When the (1 1 0) facet of cubic diamond (C) (hydrogen-terminated film, 3.8 Å thick) is calculated with PBE+D3(BJ), the EA is 1.11 eV.

When a (1 1 0)-oriented chalcopyrite InLiTe$_2$ surface [I$\bar{4}$2d, no. 122] (t$_{film}$ = 11.5 Å) is calculated with SCAN, the EA is 3.94 eV.

When the (11-20) surface of Cd3Se2Te [P3m1] (4.4 Å film) is calculated with HSEsol, the EA is 3.44 eV.

We ran DFT-PBEsol on a (11$\bar{2}$0)-oriented Si$_2$CGe surface [P3m1, no. 156] (t$_{film}$ = 6.9 Å) and found that its EA is 4.50 eV.

We ran HSE06@PBE on a sheet of GeSb2SeTe3 [Cm] (1 layer) (remark: doubtful) and found that its EA is 4.29 eV.

We ran DFT-PBEsol on a (1 0 0)-oriented monoclinic GaAlO$_3$ surface [C2/m, no. 12] (t$_{film}$ = 5.9 Å) and found that its EA is 4.03 eV.

When a (0 1 0)-oriented Ge$_2$SiN$_4$ surface [P2$_1$/m, no. 11] (t$_{film}$ = 7.6 Å) is calculated with HSE06@PBE, the EA is 4.48 eV.

We ran DFT-PBE on a neutral selenium monovacancy (site 3 of 4) in a sheet of BiSb$_3$Se$_4$Te$_2$ (20 atoms per supercell) and found that its EA is 4.54 eV.

When a sheet of AlSe [C2/m] (2 layers) is calculated with HSE06@PBE, the EA is 3.23 eV.

We ran hybrid DFT (HSE06) on a (1 0 0)-oriented Sc$_2$O$_3$ surface [C2/m, no. 12] (t$_{film}$ = 16.9 Å) and found that its EA is 2.02 eV.

When a free-standing 2D crystal of Bi$_2$Sb$_2$S$_3$Te$_3$ [Cm, no. 8] (1L) is calculated with hybrid DFT (HSE06) (remark: doubtful), the EA is 4.60 eV.

Experiment gives SiO2 (phase not stated) an electron affinity of 0.9 eV. When the (001) surface of moganite (SiO2) [C2/c] (10.3 Å film) is calculated with DFT (r2SCAN), the EA is 4.40 eV.

When a (1 1 0)-oriented chalcopyrite GaAgS$_2$ surface (t$_{film}$ = 8.2 Å) is calculated with PBE+D3, the EA is 4.22 eV.

When a (11$\bar{2}$0)-oriented Ca$_2$NCl surface [R$\bar{3}$m, no. 166] (t$_{film}$ = 7.2 Å) is calculated with DFT-PBE, the EA is 0.73 eV.

When the (010) surface of Hg3S2Se [Cm] (19.0 Å film) is calculated with hybrid DFT (HSE06), the EA is 5.03 eV.

When a free-standing 2D crystal of AlBiS$_3$ [P3m1, no. 156] (2-layer slab) is calculated with r²SCAN+D4 (remark: doubtful), the EA is 3.33 eV.